Simulation summary

formula; symmetry; functional; calculated minimum direct gap minus fundamental gap from G0W0, excluding exciton binding [eV]
wolframite InNbO₄; -; G0W0@r²SCAN; 0.15
ScAsO₃; R3m; G0W0@r²SCAN; 0.32
CaSeO4; I41/a; G0W0@r²SCAN; 0.04
monoclinic ScOF; P21/c; G0W0@r²SCAN; 0.12
Ba2ZnWO6; Fm-3m; G0W0@r²SCAN; 0.06
Sr₃Ga₃N₅; P1̄; G0W0@r²SCAN; 0.00
Zn₂GeSe₄; I4̄2m; G0W0@r²SCAN; 0.00
Ca3TeO6; P21/c; G0W0@r²SCAN; 0.31
InGaN₂; I4̄2d; G0W0@r²SCAN; 0.00
InVO₂(SeO₃)₂; Pm; G0W0@r²SCAN; 0.00
CsAsOF₄; P2₁/c; G0W0@r²SCAN; 0.02
Ga₂Te₃; Cc; G0W0@r²SCAN; 0.20
Ba₂Sc₂O₅; Pbam; G0W0@r²SCAN; 0.13
thortveitite-type In₂Ge₂O₇; C2/m; G0W0@r²SCAN; 0.00
Al₂GeSe; I4̄2d; G0W0@r²SCAN; 0.20
BaSi₄O₉; P321; G0W0@r²SCAN; 0.00